Simulation summary

1. amorphous InGaO_x (In/Ga = 1/5), O atom (bonded to 3 Ga; 3.23 Å from the defect) at an O vacancy holding one H (charge +1; as H on metal; the missing O was bonded to 1 In and 2 Ga; nearest metals Ga at 1.9 Å, Ga at 2.1 Å, In at 2.2 Å, Ga at 3.6 Å and Ga at 3.6 Å): r2SCAN meta-GGA (remark: such values missed their lab check; a learned potential made the glass) quadrupole coupling C_Q of ¹⁷O 5.25 MHz, field-gradient asymmetry η 0.33
2. beta-Ga2O3 (C2/m), Zn on Ga's site next to a vacancy of O, charge 0, spin 1/2, on the O site with 3 Ga at a mean 1.91 Å and the Ga site with 6 O at a mean 2.00 Å, about C1 symmetry, nucleus: O with 3 Ga at 1.85 to 1.91 Å, 3.47 Å from the atom with the most spin: HSE06 hybrid DFT (remark: this charge is never the stable one) isotropic ¹⁷O hyperfine coupling a -16.3 MHz, axial ¹⁷O hyperfine coupling b (A∥ = a + 2b) -1.98 MHz, quadrupole coupling eQVzz/h of ¹⁷O 6.95 MHz, field-gradient asymmetry η 0.19, net spin on the atom (in its Voronoi cell) 0.018 electrons, net s spin on the atom (in its PAW sphere) 0.002 electrons
3. InGaZnO₄ in the R3m structure with 11.1% Pb occupancy of the Zn positions (dopant density 1.4×10²¹ cm⁻³), Ga/Zn layer-ordered crystal, periodic neutral dopants, pristine r2SCAN cell, no SOC: HSE06 on r²SCAN geometries (remark: not checked against measurements) theoretical mean energy of the Pb s level in the gap (above the valence band edge) 1.77 eV, theoretical bottom of the Pb s level in the gap (above the valence band edge) 1.72 eV, theoretical top of the Pb s level in the gap (above the valence band edge) 1.83 eV, filling of the Pb s level in the gap 100 %, share on Pb of the Pb s level in the gap 32 %
4. bare (100) surface of MgO, ordered monolayer of the phosphonic acid C4H11O3P (R-PO(OH)2 → RPO3H* + H*, R = butyl, H* on a surface anion), molecules packed at 3.79 per nm², 1 to a cell: rev-vdW-DF2 (remark: not checked against measurements) reaction energy per molecule (from the uncoated surface and the gas, negative if favourable) -2.43 eV, reaction energy per area (from the uncoated surface and the gas, negative if favourable) -9.2 eV/nm²